TASK gives N on As's site with added H near the interface of Al2O3 on As-terminated In0.5Ga0.5As(001) (3.8 Å below the upper Al$_{2}$O$_{3}$/As-terminated In$_{0.5}$Ga$_{0.5}$As(001) interface (interface 1), in the In$_{0.5}$Ga$_{0.5}$As) (remark: one site in one model; includes a wider rearrangement of the stack; the same calculation in HSE06 missed its lab check) a transition level above valence band of In0.5Ga0.5As (+1/-1) of 0.68 eV.